r2SCAN run on orthorhombic Ga1 Rh1 Zr1 [Pnma] finished: mean Bader basin volume (Zr) = 14.5 Å³, mean Bader basin volume (Rh) = 20.9 Å³, mean Bader basin volume (Ga) = 15.5 Å³
r2SCAN run on orthorhombic Ge1 O8 Y4 [Pnma] finished: field gradient Vzz (Ge) = 3.26 ×10²¹ V/m², field gradient's asymmetry (Ge) = 0.28, quadrupole coupling size (Ge) = 15.4 MHz, highest NQR line (Ge) = 2.56 MHz